{"compound": "ordered Cs0.5Rb0.5Au", "space_group": "R-3m", "method": "r²SCAN", "remark": "with spin-orbit coupling", "decomposition energy ΔEd (compound minus competing phases) [meV atom⁻¹]": 81}
{"compound": "Cr5 O12", "space_group": "R-3c", "method": "r²SCAN+U", "cell volume per atom [Å3/atom]": 15.0}
{"compound": "Co1 Fe2 Ir3", "space_group": "Cmmm", "method": "r²SCAN", "shear modulus G [GPa]": 118, "Young's modulus (Y) [GPa]": 305}
{"compound": "Ga2 Pt2 Te5", "space_group": "P-3m1", "method": "r²SCAN+rVV10", "formation energy per atom [eV atom⁻¹]": -0.42}